formula, system, method, remark, result
H-covered Si(001)-2×1, "reaction SiH3(g) + H* → SiH4(g) (abstraction by a radical) at a surface Ge atom next to Ge, 2.36 nm² cell", transition-state theory on HSE06-D3(BJ)//r²SCAN+rVV10, r2SCAN+rVV10 missed its lab check on barriers, log10 of the rate in s⁻¹ per unoccupied site for gas-phase reactant at 1 Torr crossing the barrier at 400 °C 4.2; log10 of the rate in s⁻¹ per unoccupied site for gas-phase reactant at 1 Torr crossing the barrier at 600 °C 4.2; log10 of the rate in s⁻¹ per unoccupied site for gas-phase reactant at 1 Torr crossing the barrier at 800 °C 4.2; log10 of the rate in s⁻¹ per unoccupied site for gas-phase reactant at 1 Torr crossing the barrier at 1000 °C 4.2; log10(k/s⁻¹) from the adsorbed state at 400 °C 11.3; log10(k/s⁻¹) from the adsorbed state at 600 °C 11.7
Cl-covered Si(001)-2×1 with rebonded SB steps, "reaction GeH4(g) + Cl* → H* + GeH3Cl(g) (exchange with a surface group; the two bonds swap partners) at a surface Si atom that is rebonded to a step, 4.73 nm² cell", transition-state theory on HSE06-D3(BJ)//r²SCAN+rVV10, not checked against measurements, log10 of the rate in s⁻¹ per unoccupied site for gas-phase reactant at 1 Torr crossing the barrier at 400 °C -7.5; log10 of the rate in s⁻¹ per unoccupied site for gas-phase reactant at 1 Torr crossing the barrier at 600 °C -5.1; log10 of the rate in s⁻¹ per unoccupied site for gas-phase reactant at 1 Torr crossing the barrier at 800 °C -3.5; log10 of the rate in s⁻¹ per unoccupied site for gas-phase reactant at 1 Torr crossing the barrier at 1000 °C -2.4; log10(k/s⁻¹) from the adsorbed state at 400 °C -0.2; log10(k/s⁻¹) from the adsorbed state at 600 °C 2.6
α-cristobalite SiO2(101) with 4.9 single silanols per nm², "reaction O-AlMe2* + O3 → O-AlMe(CH2-OOOH)* (oxidant's insertion; following O-H* + AlMe3 → O-AlMe2* + CH4; the grafted Al is bonded to one O and one OH of the surface), 1.63 nm² cell", transition-state theory on HSE06-D3(BJ)//r²SCAN+rVV10, not checked against measurements; a lower path may exist; one determinant describes ozone poorly, log10 of the rate in s⁻¹ per unoccupied site for gas-phase reactant at 1 Torr crossing the barrier at 100 °C -2.6; log10 of the rate in s⁻¹ per unoccupied site for gas-phase reactant at 1 Torr crossing the barrier at 200 °C -1.6; log10 of the rate in s⁻¹ per unoccupied site for gas-phase reactant at 1 Torr crossing the barrier at 300 °C -1.0; log10 of the rate in s⁻¹ per unoccupied site for gas-phase reactant at 1 Torr crossing the barrier at 400 °C -0.5; log10(k/s⁻¹) from the adsorbed state at 100 °C 5.1; log10(k/s⁻¹) from the adsorbed state at 200 °C 6.5
clean Ge(001)-2x1 with its in-plane lattice constant changed by −1.5%, "reaction SiHCl3(g) → SiHCl2* + Cl* (dissociative adsorption; the two halves go to the two atoms of one dimer) at whichever two nearby dimer atoms give the lowest path (bare Ge and bare Ge), A = 2.48 nm² per surface cell", transition-state theory on RPBE//r²SCAN+rVV10, r2SCAN+rVV10 missed its lab check on barriers, log10 of the rate in s⁻¹ per unoccupied site for gas-phase reactant at 1 Torr crossing the barrier at 300 °C -6.0; log10 of the rate in s⁻¹ per unoccupied site for gas-phase reactant at 1 Torr crossing the barrier at 400 °C -5.0; log10 of the rate in s⁻¹ per unoccupied site for gas-phase reactant at 1 Torr crossing the barrier at 500 °C -4.2
"(0001) surface of GaN, hydrogen-terminated away from the reaction site", "reaction GaCl3(g) + NH2* → NH(GaCl2)* + HCl(g) (exchange with a surface group; the two bonds swap partners) at a surface Ga atom, three out of four top-layer atoms carry H, as does an Ga next to the site, 1.05 nm² simulation cell", transition-state theory on RPBE//r²SCAN+rVV10, not checked against measurements; the products lie above the transition state; the surface rearranged as it relaxed, log10 of the rate in s⁻¹ per unoccupied site for gas-phase reactant at 1 Torr crossing the barrier at 900 °C 0.0; log10 of the rate in s⁻¹ per unoccupied site for gas-phase reactant at 1 Torr crossing the barrier at 1100 °C 0.4; log10(k/s⁻¹) from the adsorbed state at 700 °C 5.1; log10(k/s⁻¹) from the adsorbed state at 900 °C 6.5; log10(k/s⁻¹) from the adsorbed state at 1100 °C 7.5
amorphous Si3N4 functionalized with NH2 (4.3/nm²) and NH (4.3/nm²), "etch step (*N)2(*NH)Si(NH2) + HF(g) → (*N)2(*NH)SiF + NH3(g) (HF replacing NH2, with a neighbouring group of the surface as the proton's relay), initial coordination shell of the reacting Si: 4 N at 1.71, 1.71, 1.81 and 1.85 Å, scissile bond 1.71 Å, supercell area 1.16 nm²", transition-state theory on rev-vdW-DF2//r²SCAN+rVV10, "r2SCAN+rVV10 missed its lab check on barriers; its edge-sharing tetrahedra may be unusually reactive; one patch of a glass that a learned potential made; one site of one small amorphous model; other bonds change too; the surface is metastable, as it has a lower form", log10 of the forward rate per vacant site (s⁻¹) from the gas at a reactant partial pressure of 1 Torr and 25 °C -4.5; log10 of the forward rate per vacant site (s⁻¹) from the gas at a reactant partial pressure of 1 Torr and 250 °C -1.9; log10 of the forward rate per vacant site (s⁻¹) from the gas at a reactant partial pressure of 1 Torr and 600 °C -0.6
bare r-TiO2(110) (r = rutile), "etch step CH2F2(g) → CH2F (on 1 O and 1 Ti) + F (on 1 Ti) (CH2F2 breaking its C-F bond), surface area of 1.15 nm² per cell", transition-state theory on RPBE//r²SCAN+rVV10, not checked against measurements; sensitive to the slab's thickness, "base-10 logarithm of the forward rate per unoccupied site in s⁻¹, from the gas at 1 Torr, 25 °C -27.0; base-10 logarithm of the forward rate per unoccupied site in s⁻¹, from the gas at 1 Torr, 250 °C -14.9; base-10 logarithm of the forward rate per unoccupied site in s⁻¹, from the gas at 1 Torr, 600 °C -8.2"
bare Ag(111), "reaction MoO2Cl2 → MoO2Cl* + Cl* (dissociative adsorption), 1.15 nm² cell", transition-state theory on rev-vdW-DF2//r²SCAN+rVV10, r2SCAN+rVV10 missed its lab check on barriers; the saddle may be that of another motion, "log10 of the rate in s⁻¹ per unoccupied site for gas-phase reactant at 1 Torr crossing the barrier at 300 °C 4.1; log10 of the rate in s⁻¹ per unoccupied site for gas-phase reactant at 1 Torr crossing the barrier at 400 °C 3.7; log10[k(100 °C)/s⁻¹], starting from the first state of the path 11.1; log10[k(200 °C)/s⁻¹], starting from the first state of the path 11.3; log10[k(300 °C)/s⁻¹], starting from the first state of the path 11.5; log10[k(400 °C)/s⁻¹], starting from the first state of the path 11.6"
"hydroxylated α-Al2O3 substrate, (0001) face, bridging OH site density 15.3 nm⁻²", "reaction O-H* + MoOCl4 → O-MoOCl3* + HCl (first ligand exchange), A = 1.37 nm² per surface cell", transition-state theory on rev-vdW-DF2//r²SCAN+rVV10, r2SCAN+rVV10 missed its lab check on barriers; a lower path may exist; the products lie above the transition state, log10 of the rate in s⁻¹ per unoccupied site for gas-phase reactant at 1 Torr crossing the barrier at 300 °C 4.4; log10 of the rate in s⁻¹ per unoccupied site for gas-phase reactant at 1 Torr crossing the barrier at 400 °C 3.9; decadic logarithm of the kinetic constant in 1/s for an intermediate crossing the barrier at 100 °C 7.8; decadic logarithm of the kinetic constant in 1/s for an intermediate crossing the barrier at 200 °C 8.9; decadic logarithm of the kinetic constant in 1/s for an intermediate crossing the barrier at 300 °C 9.6; decadic logarithm of the kinetic constant in 1/s for an intermediate crossing the barrier at 400 °C 10.2
"amorphous Si2N2O with 1.7 × 10¹⁴ NH2/cm², 3.4 × 10¹⁴ OH/cm² and 3.4 × 10¹⁴ NH/cm²", "etch step (*NH)(*O)SiF2 + H2O(g) → (*NH)SiF2(OH) + *OH (H2O breaking the Si-O back bond; once the site has reacted with 1 HF), at the Si that starts bonded to F at 1.58, F at 1.60, O at 1.62 and N at 1.68 Å, whose 1.62 Å bond breaks, 1.18 nm² cell", transition-state theory on r²SCAN+rVV10, "this method missed its lab check on barriers; a higher saddle may lie on the way; its edge-sharing tetrahedra may be unusually reactive; one patch of a glass that a learned potential made; one site of one small amorphous model; the surface is metastable, as it has a lower form", log10 of the forward rate per vacant site (s⁻¹) from the gas at a reactant partial pressure of 1 Torr and 25 °C -15.9; log10 of the forward rate per vacant site (s⁻¹) from the gas at a reactant partial pressure of 1 Torr and 250 °C -8.4; log10 of the forward rate per vacant site (s⁻¹) from the gas at a reactant partial pressure of 1 Torr and 600 °C -4.4; log10(k/s⁻¹) for barrier crossing from the adsorbed state at 25 °C -13.1; log10(k/s⁻¹) for barrier crossing from the adsorbed state at 250 °C -2.4; log10(k/s⁻¹) for barrier crossing from the adsorbed state at 600 °C 3.3
"fluorinated m-ZrO2(-111), F areal density 18.0 × 10¹⁴ cm⁻²", "ligand transfer F* + Hhfac → hfac* + HF, which hands hfac to a top Zr atom (originally bonded to 5 F and 3 O), surface area of 1.33 nm² per cell", transition-state theory on rev-vdW-DF2//r²SCAN+rVV10, "r2SCAN+rVV10 missed its lab check on barriers; a lower path may exist; the starting site has a lower form; the surface is metastable, as it has a lower form", "base-10 logarithm of the forward rate per unoccupied site in s⁻¹, from the gas at 1 Torr, 150 °C -9.6; base-10 logarithm of the forward rate per unoccupied site in s⁻¹, from the gas at 1 Torr, 250 °C -7.8; base-10 logarithm of the forward rate per unoccupied site in s⁻¹, from the gas at 1 Torr, 350 °C -6.6; log10(k/s⁻¹) from the adsorbed state at 150 °C -1.8; log10(k/s⁻¹) from the adsorbed state at 250 °C 1.0; log10(k/s⁻¹) from the adsorbed state at 350 °C 2.9"
adsorbate-free c(4×4)β GaAs(001), "reaction SiH4(g) → SiH3* + H* (dissociative adsorption) at the two atoms of one dimer (bare As and bare As), dimer located midway along its block, lateral cell area 1.28 nm²", transition-state theory on rev-vdW-DF2//r²SCAN+rVV10, r2SCAN+rVV10 missed its lab check on barriers, log10 of the rate in s⁻¹ per unoccupied site for gas-phase reactant at 1 Torr crossing the barrier at 400 °C -7.4; log10 of the rate in s⁻¹ per unoccupied site for gas-phase reactant at 1 Torr crossing the barrier at 550 °C -5.4; log10 of the rate in s⁻¹ per unoccupied site for gas-phase reactant at 1 Torr crossing the barrier at 700 °C -4.0; log10(k/s⁻¹) from the adsorbed state at 400 °C 0.0
clean 2×1-reconstructed Si(001) surface with one Sb impurity just beneath the reaction site, "reaction SiH3CH3(g) → SiH2CH3* + H* (dissociative adsorption) at the two atoms of one dimer (bare Si and bare Si), A = 2.36 nm² per surface cell", transition-state theory on RPBE//r²SCAN+rVV10, r2SCAN+rVV10 missed its lab check on barriers, log10 of the rate in s⁻¹ per unoccupied site for gas-phase reactant at 1 Torr crossing the barrier at 400 °C -1.6; log10 of the rate in s⁻¹ per unoccupied site for gas-phase reactant at 1 Torr crossing the barrier at 600 °C -0.8; log10 of the rate in s⁻¹ per unoccupied site for gas-phase reactant at 1 Torr crossing the barrier at 800 °C -0.3; log10 of the rate in s⁻¹ per unoccupied site for gas-phase reactant at 1 Torr crossing the barrier at 1000 °C 0.1
clean m-HfO2(-111), "etch step CF3I(g) → CF3 (on 1 Hf and 1 O) + I (on 2 Hf) (CF3I breaking its C-I bond), surface area of 1.31 nm² per cell", transition-state theory on HSE06-D3(BJ)//r²SCAN+rVV10, not checked against measurements, "base-10 logarithm of the forward rate per unoccupied site in s⁻¹, from the gas at 1 Torr, 25 °C -21.6; base-10 logarithm of the forward rate per unoccupied site in s⁻¹, from the gas at 1 Torr, 250 °C -11.8; base-10 logarithm of the forward rate per unoccupied site in s⁻¹, from the gas at 1 Torr, 600 °C -6.4; log10(k/s⁻¹) from the adsorbed state at 25 °C -21.6; log10(k/s⁻¹) from the adsorbed state at 250 °C -6.8; log10(k/s⁻¹) from the adsorbed state at 600 °C 1.0"
H-covered 2×2 In0.5Ga0.5P(001) surface, "reaction Ga(CH3)3(g) + H* → Ga(CH3)2* + CH4(g) (exchange with a surface group; the molecule's C atom bonds to the surface group's H atom, and the rest of the molecule stays on the surface) at a surface P atom, a single H on every dimer, surface cell of 1.28 nm²", transition-state theory on ωB97M-V//r²SCAN+rVV10, not checked against measurements; one random arrangement of the alloy, log10 of the rate in s⁻¹ per unoccupied site for gas-phase reactant at 1 Torr crossing the barrier at 400 °C -2.1; log10 of the rate in s⁻¹ per unoccupied site for gas-phase reactant at 1 Torr crossing the barrier at 550 °C -1.6; log10 of the rate in s⁻¹ per unoccupied site for gas-phase reactant at 1 Torr crossing the barrier at 700 °C -1.3; log10(k/s⁻¹) from the adsorbed state at 400 °C 3.5; log10(k/s⁻¹) from the adsorbed state at 550 °C 5.2; log10(k/s⁻¹) from the adsorbed state at 700 °C 6.4
otherwise H-passivated Si(001)-2×1 surface, "reaction Si2H6(g) → SiH3* + SiH3* (dissociative adsorption; SiH3 goes to the Si atom and SiH3 to the Sn atom) at the two atoms of one dimer (bare Si and bare Sn), A = 2.36 nm² per surface cell", transition-state theory on rev-vdW-DF2//r²SCAN+rVV10, r2SCAN+rVV10 missed its lab check on barriers; one fragment hasn't reached its own site, log10 of the rate in s⁻¹ per unoccupied site for gas-phase reactant at 1 Torr crossing the barrier at 400 °C 1.5; log10 of the rate in s⁻¹ per unoccupied site for gas-phase reactant at 1 Torr crossing the barrier at 600 °C 1.6; log10 of the rate in s⁻¹ per unoccupied site for gas-phase reactant at 1 Torr crossing the barrier at 800 °C 1.6; log10 of the rate in s⁻¹ per unoccupied site for gas-phase reactant at 1 Torr crossing the barrier at 1000 °C 1.7; log10(k/s⁻¹) from the adsorbed state at 400 °C 8.8; log10(k/s⁻¹) from the adsorbed state at 600 °C 9.6
"otherwise H-covered Si(001)-2×1, with one Ga atom just under the site", "reaction Si2H6(g) → SiH3* + SiH3* (dissociative adsorption) at the two atoms of one dimer (bare Si and bare Si), 2.36 nm² cell", transition-state theory on RPBE//r²SCAN+rVV10, r2SCAN+rVV10 missed its lab check on barriers, log10 of the rate in s⁻¹ per unoccupied site for gas-phase reactant at 1 Torr crossing the barrier at 400 °C -3.5; log10 of the rate in s⁻¹ per unoccupied site for gas-phase reactant at 1 Torr crossing the barrier at 600 °C -2.2; log10 of the rate in s⁻¹ per unoccupied site for gas-phase reactant at 1 Torr crossing the barrier at 800 °C -1.3; log10 of the rate in s⁻¹ per unoccupied site for gas-phase reactant at 1 Torr crossing the barrier at 1000 °C -0.6
monolayer MoS2, "etch step Cl2(g) → Cl (held as an anion, near the surface but with no covalent bond to it) + Cl (on 1 S) (Cl2 breaking its Cl-Cl bond), surface area of 1.40 nm² per cell", transition-state theory on HSE06-D3(BJ)//r²SCAN+rVV10, not checked against measurements; a lower path may exist, "base-10 logarithm of the forward rate per unoccupied site in s⁻¹, from the gas at 1 Torr, 25 °C -18.9; base-10 logarithm of the forward rate per unoccupied site in s⁻¹, from the gas at 1 Torr, 250 °C -9.6; base-10 logarithm of the forward rate per unoccupied site in s⁻¹, from the gas at 1 Torr, 600 °C -4.6; log10(k/s⁻¹) from the adsorbed state at 25 °C -13.6; log10(k/s⁻¹) from the adsorbed state at 250 °C -2.5; log10(k/s⁻¹) from the adsorbed state at 600 °C 3.4"